Calculated properties

the reaction Al(N(CH3)2)F* → Al(N(CH3)2)* + F* on Al/Ir-terminated IrAl(110); rev-vdW-DF2 (remark: this method puts whole depositions too far uphill); surface reaction energy ΔE, each adsorbate in its own cell: 1.22 eV
wurtzite GaN, Pt-for-Ga substitution, lowest-energy configuration for each charge state; HSE06 (remark: not checked against measurements); lowest principal elastic dipole moment at charge 0 (positive sign: defect expands the lattice): 7.0 eV; P_2 (q = 0), elastic dipole tensor eigenvalue with P_1 ≤ P_2 ≤ P_3 (positive for expansion): 7.0 eV; highest principal component of the elastic dipole tensor, P_max (charge state 0, positive for expansion of the host): 8.2 eV
Ir(111) (clean surface), surface Ir atom (bonded to 9 Ir, and to F of the adsorbate; level with the adsorbate-free surface's top heavy atom; one of 2 alike) beside reacted XeF2 (split into Xe (on Ir) and 2 × F (on Ir)), surface coverage 0.98 nm⁻²; r2SCAN on r2SCAN+rVV10 geometries (remark: other products may be lower); Bader atomic charge q(Ir) in the electronic ground state: 0.32 e; final-state Bader charge of Ir, including the core-hole charge: 0.13 e
amorphous In-Ga oxide (In:Ga = 1:1), O atom (bonded to 2 In and 1 Ga; 2.33 Å from the defect) at an O vacancy (charge +2; the missing O was bonded to 3 In and 1 Ga; nearest metals Ga at 2.0 Å, In at 2.3 Å, In at 2.5 Å, In at 2.7 Å and In at 3.3 Å); r²SCAN (remark: not checked against measurements; a learned potential made the glass; without the cell's charged background, about 0.2 eV higher per unit of positive charge; with the core hole its sign may differ); initial-state ΔBE(O 1s) vs. the O mean in the defect-free film: 0.29 eV; initial-state O 1s core-level binding energy shift relative to the same atom in the defect-free structure: 0.51 eV
CsCu4S3 (P4/mmm), r2SCAN structure; r2SCAN with spin–orbit coupling + Boltzmann transport with a constant relaxation time (remark: the same calculation in r2SCAN missed its lab check on Hall coefficients for a constant mean free path; so anisotropic that a polycrystal's value can lie far from the mean); low-field ordinary Hall constant at 295 K for a field applied along the a direction (positive if hole-like): 4.54 ×10⁻¹⁰ m³/C; ordinary weak-field Hall coefficient at 295 K with the field along the c axis (negative for electron-like carriers): 6.29 ×10⁻¹⁰ m³/C; ordinary Hall coefficient R_0 in the weak-field limit at 295 K, averaged over directions (negative for electron-like carriers): 5.12 ×10⁻¹⁰ m³/C
splitting of the Ge-Ge bond by HF under aqueous conditions in the Ge(GeH3)3-GeH3 cluster representing germanium, extra explicit H2O: 3, etchant: 1 mol/L, pathway: direct, no adduct; PBE0-D3(BJ)/SMD//B3LYP-D4 (remark: this method missed its lab check; ωB97M-V's barriers for Ge and SiGe are far above those from measured etch rates); Gibbs free energy barrier at 25 °C (largest rise from the reactants or any preceding minimum): 182.4 kJ mol⁻¹; log10 of the reaction rate per bond in 1/s from the Eyring equation at 25 °C with 1 M etchant: -19.2
AlNi (Pm-3m, no. 221), strained along the (100) plane normal, no lateral cell relaxation; RPBE; true stress at 1.2% tensile strain: 2.22 GPa; true stress at 3% tensile strain: 5.15 GPa; true stress at 6% tensile strain: 9.26 GPa; true stress at 9% tensile strain: 12.6 GPa; true stress at 12% tensile strain: 15.4 GPa; true stress at 15% tensile strain: 17.7 GPa
the reaction Ta(N(CH3)2)2(NH2)* + H* → Ta(N(CH3)2)(NH2)* + HN(CH3)2* on N-terminated ε-TaN(10-11); rev-vdW-DF2 (remark: this method missed its lab check; the saddle is only one stage's, and another may be higher; DFT didn't follow the whole path); transition-state energy relative to the separately adsorbed reactants: 2.37 eV
beryllium-doped tetragonal HfO2 (space group P42/nmc) with Be on 3.12% of its cation sites and compensating vacancies on 1.56% of its O sites, lattice-matched to the polar phase's (111) plane under +2% biaxial strain, own minimum-energy orientation, cation disorder from a single Hf31BeO63 SQS; r2SCAN+rVV10 (remark: the tetragonal cell is distorted, and is tetragonal only on average); crystallographic density: 10.184 g cm⁻³; effective phonon frequency of the polar modes: 257 cm-1
CaCu5-type Cu5Sr; r2SCAN + Boltzmann transport (remark: this method missed its lab check); a-axis phonon-limited resistivity at 373 K: 17.3 μΩ·cm; electron-phonon resistivity at 373 K along [001]: 8.74 μΩ·cm; direction-averaged phonon-limited resistivity at 373 K: 13.0 μΩ·cm
ferroelectric Pca2_1 Hf0.5Zr0.5O2(111) film sandwiched between Ru(0001) electrodes under short-circuit conditions, 6 cation planes thick, ordered alloy, hcp Ru strained to fit the film, abrupt single-domain model, polarization counted from cubic fluorite, with 1/4 O removed for each outermost cation at its top interface, polarized toward the top interface, planes counted from the interface that the polarization points away from; r2SCAN+rVV10 (remark: not checked against measurements); Bader charge averaged over the cations in cation plane 1: 2.57 e; Bader charge averaged over the cations in cation plane 2: 2.67 e; Bader charge averaged over the cations in cation plane 3: 2.67 e; Bader charge averaged over the cations in cation plane 4: 2.67 e; Bader charge averaged over the cations in cation plane 5: 2.67 e; Bader charge averaged over the cations in cation plane 6: 2.43 e
monoclinic HfO2, W-for-Hf substitution, charge -1, spin 3/2, about C1 symmetry, nucleus: O with 3 Hf at 2.07 to 2.13 Å and 1 W at 2.72 Å, 2.72 Å from the atom with the most spin; r2SCAN on HSE06 geometries; electric quadrupole interaction constant eQV_zz/h of O-17: 1.63 MHz; N↑ − N↓ in the atom's Voronoi cell: 0.061 electrons
isolated neutral F–W atom pair, lowest electronic state found, head-on collision, vs. center-of-mass energy; scalar-relativistic MP2 (remark: not checked against measurements); internuclear separation at closest approach for E = 300 eV: 0.692 Å; internuclear separation at closest approach for E = 1000 eV: 0.4941 Å; internuclear separation at closest approach for E = 3000 eV: 0.338 Å
the first transition state in the aqueous cleavage of the Si-O bond of Si(CH3)2(OH)-OSiH3 (a cluster model of a low-k organosilicate) by HF2⁻, 3 further explicit waters, etchant at 1 mol/L, associative path; at this point: Si-F forms; ωB97M-V/SMD//B3LYP-D4; Si–O(leaving group) Wiberg bond index: 0.59; IAO charge on the central Si atom: 1.69 e; IAO partial charge of the leaving oxygen atom: -1.04 e; Wiberg index of the developing Si···F bond: 0.23
an isolated pair of neutral Br and Pt atoms, lowest electronic state found, classical scattering by the repulsive part of the potential, by centre-of-mass energy; scalar-relativistic CCSD(T) (remark: not checked against measurements); momentum transfer cross-section σ_mt at a collision energy of 100 eV: 4.85 Å²; momentum transfer cross-section σ_mt at a collision energy of 300 eV: 3.22 Å²; momentum transfer cross-section σ_mt at a collision energy of 1000 eV: 1.85 Å²; momentum transfer cross-section σ_mt at a collision energy of 3000 eV: 1.02 Å²
an O vacancy holding two H in amorphous InGaZnO4 of low density (5.53 g/cm³), mean over sites; HISS (remark: a learned potential made the glass; not checked against measurements); trap depth E_c − E_t (0/2+): 0.02 eV; position of the +2/0 charge-state transition below the conduction band bottom, once each charge state has taken any downhill hop: 0.00 eV
Ru on Zr's site in amorphous ZrB2, mean over sites; RPBE on r2SCAN geometries (remark: not checked against measurements; a learned potential made the glass); substitutional energy with respect to bulk ruthenium and bulk zirconium: 1.38 eV
4H-CSi, Mn-for-Si substitution, 4H polytype, quasi-cubic Si site, q = -2, spin moment 5 μ_B, defect density 1e20 cm⁻³, without phonon-carrier scattering; r2SCAN + T-matrix and Boltzmann transport (remark: this method missed its lab check on dopants that give free carriers; the defect's scattering is probably a little low; leaves out scattering by the defect's spin or reorientation); lattice thermal conductivity perpendicular to the c axis at 300 K: 219 W/m·K; phonon thermal conductivity parallel to the c-axis at T = 300 K: 190 W/m·K
gaseous Mo(NtBu)Me⁻, anion of: (tert-butylimido)(methyl)molybdenum; ωB97M-V//ωB97X-D3(BJ); ground-state 2S + 1 value: 3
ligand-exchange pathway from CuI + AlCl3 to CuCl + AlCl2I in the gas phase; collision-limit rate theory on PW6B95-D3(BJ)//ωB97X-D3(BJ) (remark: not checked against measurements; no saddle was found, and the real rate may be far lower; the pair may be trapped as a complex); log10 of an upper limit on the rate constant (cm³ molecule⁻¹ s⁻¹) at 100 °C in the high-pressure limit: -16.9; log10 of an upper limit on the rate constant (cm³ molecule⁻¹ s⁻¹) at 200 °C in the high-pressure limit: -15.2; log10 of an upper limit on the rate constant (cm³ molecule⁻¹ s⁻¹) at 300 °C in the high-pressure limit: -14.1; log10 of an upper limit on the rate constant (cm³ molecule⁻¹ s⁻¹) at 400 °C in the high-pressure limit: -13.3
SiHCl* → SiH* + Cl* on W(110); RPBE//rev-vdW-DF2; forward activation barrier from the adsorbed reactant: 0.77 eV
gaseous As(SiMe3)Cl2⁻, doublet, anion of: dichloro(trimethylsilyl)arsine; ωB97X-D3(BJ); distance between As and Si: 2.362 Å; minimum As–Cl distance between central atom and ligand: 2.446 Å; longest As–Cl distance from the central atom to a ligand: 2.503 Å; angle subtended at As by two Cl atoms: 164 deg; smallest Cl–As–Si bond angle: 84 deg; maximum Cl-As-Si angle: 91 deg
SrZn5 (P6/mmm, no. 191); r²SCAN; cell parameter a: 5.479 Å; lattice parameter c: 4.201 Å; vs measured: a = 5.549, c = 4.283 Å (D2d)
gas-phase reaction MoBr4 + NH3 → MoBr3(NH2) + HBr; ωB97M-V//PBE0-D3(BJ) (remark: not checked against measurements); enthalpy change of the reaction at 298 K: 48.3 kJ mol⁻¹; ΔG_r at 298 K and 1 bar: 42 kJ mol⁻¹; ΔG_r at 500 K and 1 bar: 35 kJ mol⁻¹; ΔG_r at 700 K and 1 bar: 28 kJ mol⁻¹